DFT results

At the r2SCAN level, an O atom (bonded to 1 In, 1 Ga and 2 Zn; 2.98 Å from the defect) at an O vacancy holding one H (charge -1; as H on metal; the missing O was bonded to 2 In and 2 Zn; nearest metals Zn at 1.9 Å, In at 2.1 Å, Zn at 2.7 Å, In at 3.0 Å and Ga at 3.2 Å) in a-InGaZnO (In:Ga:Zn = 1:1:2) (remark: not checked against measurements; a learned potential made the glass; metals trap two of the electrons, and in HSE06 such forms are almost never as stable as charge +1; without the cell's charged background, about 0.2 eV higher per unit of positive charge; with the core hole its sign may differ) shows an initial-state O 1s binding-energy shift (relative to its element's mean in the defect-free film) of 0.42 eV and an initial-state O 1s binding-energy shift (relative to the same atom without the defect) of 0.12 eV.
At the r2SCAN level, an O atom (bonded to 2 Ga and 2 Zn; to 2 Ga and 1 Zn without the defect; 2.37 Å from the defect) at an O vacancy (charge +2; the missing O was bonded to 2 Ga and 1 Zn; nearest metals Zn at 1.6 Å, Ga at 2.2 Å, Ga at 2.6 Å, Zn at 3.2 Å and Ga at 3.3 Å) in non-crystalline Ga-Zn oxide of metal composition Ga:Zn = 1:1 (remark: not checked against measurements; a learned potential made the glass; includes a lasting rearrangement of the glass; without the cell's charged background, about 0.2 eV higher per unit of positive charge; with the core hole its sign may differ) shows an initial-state O 1s binding-energy shift (relative to its element's mean in the defect-free film) of 0.69 eV and an initial-state O 1s binding-energy shift (relative to the same atom without the defect) of 0.92 eV.
At the r2SCAN level, an O atom (bonded to 2 Ga and 1 Zn; 3.94 Å from the defect) at interstitial H (charge +1; as a hydroxyl; nearest metals Ga at 2.5 Å, Ga at 2.5 Å, Ga at 2.8 Å, Zn at 3.1 Å and Zn at 3.3 Å) in non-crystalline Ga-Zn oxide of metal composition Ga:Zn = 5:1 (remark: not checked against measurements; a learned potential made the glass; without the cell's charged background, about 0.2 eV higher per unit of positive charge; with the core hole its sign may differ) shows an initial-state O 1s binding-energy shift (relative to its element's mean in the defect-free film) of -0.02 eV and an initial-state O 1s binding-energy shift (relative to the same atom without the defect) of 0.14 eV.
According to r2SCAN, an O atom (bonded to 1 In, 2 Ga and 1 Zn; 2.49 Å from the defect) at an O vacancy holding one H (charge -1; as H on metal; the missing O was bonded to 1 In, 1 Ga and 2 Zn; nearest metals Zn at 1.3 Å, Ga at 1.9 Å, Zn at 1.9 Å, In at 2.6 Å and Ga at 3.2 Å) in amorphous InGaZnO4 generated with a cooling rate of 3 K/ps (remark: not checked against measurements; a learned potential made the glass; it may ionize in a larger cell; metals trap two of the electrons, and in HSE06 such forms are almost never as stable as charge +1; without the cell's charged background, about 0.2 eV higher per unit of positive charge; with the core hole its sign may differ) has an initial-state O 1s binding-energy shift (relative to its element's mean in the defect-free film) of 0.12 eV and an initial-state O 1s binding-energy shift (relative to the same atom without the defect) of -0.01 eV.
According to r2SCAN, an O atom (bonded to 2 Ga and 2 Zn; 3.07 Å from the defect) at interstitial H (charge +1; as a hydroxyl; nearest metals Zn at 2.4 Å, Ga at 2.4 Å, Zn at 2.5 Å, Zn at 2.7 Å and Ga at 2.9 Å) in non-crystalline Ga-Zn oxide of metal composition Ga:Zn = 1:2 (remark: not checked against measurements; a learned potential made the glass; without the cell's charged background, about 0.2 eV higher per unit of positive charge; with the core hole its sign may differ) has an initial-state O 1s binding-energy shift (relative to its element's mean in the defect-free film) of 0.61 eV and an initial-state O 1s binding-energy shift (relative to the same atom without the defect) of 0.08 eV.
At the r2SCAN level, an O atom (bonded to 1 In, 1 Ga and 1 Zn; 2.31 Å from the defect) at an O vacancy holding two H (charge +2; as one H on metal and a hydroxyl; the missing O was bonded to 2 In and 1 Ga; nearest metals In at 2.0 Å, In at 2.1 Å, Ga at 2.8 Å, Ga at 3.0 Å and Ga at 3.4 Å) in a-InGaZnO (In:Ga:Zn = 3:2:1) (remark: not checked against measurements; a learned potential made the glass; without the cell's charged background, about 0.2 eV higher per unit of positive charge; with the core hole its sign may differ) shows an initial-state O 1s binding-energy shift (relative to its element's mean in the defect-free film) of 0.26 eV and an initial-state O 1s binding-energy shift (relative to the same atom without the defect) of 0.24 eV.
According to r2SCAN, an O atom (bonded to 2 In and 2 Zn; to 1 In and 3 Zn without the defect; 1.80 Å from the defect) at an O vacancy (charge +2; the missing O was bonded to 2 In and 2 Zn; nearest metals In at 2.2 Å, Zn at 2.3 Å, Zn at 2.5 Å, In at 2.7 Å and Zn at 2.9 Å) in amorphous In-Zn oxide (In:Zn = 1:1) (remark: not checked against measurements; a learned potential made the glass; includes a lasting rearrangement of the glass; without the cell's charged background, about 0.2 eV higher per unit of positive charge; with the core hole its sign may differ) has an initial-state O 1s binding-energy shift (relative to its element's mean in the defect-free film) of 0.45 eV and an initial-state O 1s binding-energy shift (relative to the same atom without the defect) of 0.31 eV.
At the r2SCAN level, an O vacancy (charge 0) in a-InGaZnO (In:Ga:Zn = 2:3:1) (remark: not checked against measurements; a learned potential made the glass; with the core hole its sign may differ; some sites may ionize in a larger cell; some sites include a lasting rearrangement of the glass) shows an initial-state O 1s binding-energy shift (averaged over the O within 4 Å of the defect, relative to the same atoms without it, mean over 32 sites) of 0.02 eV, an initial-state O 1s binding-energy shift (averaged over the O within 4 Å of the defect, relative to the same atoms without it, lowest of 32 sites) of -0.17 eV, an initial-state O 1s binding-energy shift (averaged over the O within 4 Å of the defect, relative to the same atoms without it, highest of 32 sites) of 0.28 eV and a scatter (1σ) of the initial-state O 1s binding-energy shift (among 32 sites, each averaged over the O within 4 Å of the defect, relative to the same atoms without it) of 0.09 eV.
At the r2SCAN level, an O atom (bonded to 2 Ga and 1 Zn; 2.84 Å from the defect) at interstitial H (charge -1; as H on metal; nearest metals Ga at 1.7 Å, Zn at 1.9 Å, Ga at 2.5 Å, Ga at 2.6 Å and Ga at 3.2 Å) in a-InGaZnO (In:Ga:Zn = 1:4:1) (remark: not checked against measurements; a learned potential made the glass; usually not the lowest form at this charge; without the cell's charged background, about 0.2 eV higher per unit of positive charge; with the core hole its sign may differ) shows an initial-state O 1s binding-energy shift (relative to its element's mean in the defect-free film) of -0.06 eV and an initial-state O 1s binding-energy shift (relative to the same atom without the defect) of 0.11 eV.
At the r2SCAN level, an O atom (bonded to 3 In; 3.53 Å from the defect) at interstitial H (charge +1; as a hydroxyl; nearest metals Zn at 2.5 Å, In at 2.6 Å, In at 2.7 Å, In at 2.9 Å and In at 3.1 Å) in non-crystalline In-Zn oxide of metal composition In:Zn = 5:1 (remark: not checked against measurements; a learned potential made the glass; without the cell's charged background, about 0.2 eV higher per unit of positive charge; with the core hole its sign may differ) shows an initial-state O 1s binding-energy shift (relative to its element's mean in the defect-free film) of 0.17 eV and an initial-state O 1s binding-energy shift (relative to the same atom without the defect) of -0.04 eV.
At the r2SCAN level, an O atom (bonded to 1 In and 2 Ga; 2.57 Å from the defect) at an O vacancy (charge +2; the missing O was bonded to 2 Ga and 1 Zn; nearest metals Zn at 2.1 Å, Ga at 2.3 Å, Ga at 2.9 Å, Ga at 3.0 Å and Zn at 3.7 Å) in a-InGaZnO (In:Ga:Zn = 1:2:1) (remark: not checked against measurements; a learned potential made the glass; without the cell's charged background, about 0.2 eV higher per unit of positive charge; with the core hole its sign may differ) shows an initial-state O 1s binding-energy shift (relative to its element's mean in the defect-free film) of -0.24 eV and an initial-state O 1s binding-energy shift (relative to the same atom without the defect) of 0.09 eV.
According to r2SCAN, an O atom (bonded to 4 In; 2.59 Å from the defect) at an O vacancy (charge +2; the missing O was bonded to 3 In and 2 Zn; nearest metals In at 2.3 Å, Zn at 2.5 Å, In at 2.5 Å, Zn at 2.5 Å and In at 2.6 Å) in a-InGaZnO (In:Ga:Zn = 4:1:1) (remark: not checked against measurements; a learned potential made the glass; includes a lasting rearrangement of the glass; without the cell's charged background, about 0.2 eV higher per unit of positive charge; with the core hole its sign may differ) has an initial-state O 1s binding-energy shift (relative to its element's mean in the defect-free film) of 0.50 eV and an initial-state O 1s binding-energy shift (relative to the same atom without the defect) of 0.15 eV.
At the r2SCAN level, an O atom (bonded to 2 In and 2 Zn; 2.38 Å from the defect) at interstitial H (charge -1; as H on metal; nearest metals Zn at 1.6 Å, Zn at 1.9 Å, In at 2.0 Å, Zn at 2.2 Å and In at 3.4 Å) in a-InGaZnO (In:Ga:Zn = 5:1:6) (remark: not checked against measurements; a learned potential made the glass; usually not the lowest form at this charge; without the cell's charged background, about 0.2 eV higher per unit of positive charge; with the core hole its sign may differ) shows an initial-state O 1s binding-energy shift (relative to its element's mean in the defect-free film) of -0.10 eV and an initial-state O 1s binding-energy shift (relative to the same atom without the defect) of -0.23 eV.
At the r2SCAN level, an O atom (bonded to 2 In and 2 Zn; 3.69 Å from the defect) at interstitial H (charge -1; as H on metal; nearest metals In at 1.7 Å, Zn at 1.8 Å, In at 2.1 Å, In at 3.3 Å and In at 3.4 Å) in non-crystalline In-Zn oxide of metal composition In:Zn = 2:1 (remark: not checked against measurements; a learned potential made the glass; usually not the lowest form at this charge; without the cell's charged background, about 0.2 eV higher per unit of positive charge; with the core hole its sign may differ) shows an initial-state O 1s binding-energy shift (relative to its element's mean in the defect-free film) of 0.23 eV and an initial-state O 1s binding-energy shift (relative to the same atom without the defect) of -0.04 eV.
According to r2SCAN, an O atom (bonded to 3 Ga and 1 Zn; to 2 Ga and 2 Zn without the defect; 2.42 Å from the defect) at an O vacancy holding one H (charge +1; as H on metal; the missing O was bonded to 3 Ga; nearest metals Ga at 1.8 Å, Ga at 1.9 Å, Ga at 2.8 Å, Ga at 3.5 Å and Ga at 3.7 Å) in non-crystalline Ga-Zn oxide of metal composition Ga:Zn = 2:1 (remark: not checked against measurements; a learned potential made the glass; includes a lasting rearrangement of the glass; without the cell's charged background, about 0.2 eV higher per unit of positive charge; with the core hole its sign may differ) has an initial-state O 1s binding-energy shift (relative to its element's mean in the defect-free film) of 0.10 eV and an initial-state O 1s binding-energy shift (relative to the same atom without the defect) of 0.15 eV.
According to r2SCAN, an O atom (bonded to 3 Ga; 2.58 Å from the defect) at an O vacancy (charge 0; the missing O was bonded to 3 Ga; nearest metals Ga at 1.4 Å, Ga at 1.7 Å, Ga at 2.3 Å, Ga at 3.0 Å and Ga at 3.6 Å) in amorphous Ga2O3 (remark: not checked against measurements; a learned potential made the glass; with the core hole its sign may differ) has an initial-state O 1s binding-energy shift (relative to its element's mean in the defect-free film) of 0.17 eV and an initial-state O 1s binding-energy shift (relative to the same atom without the defect) of -0.21 eV.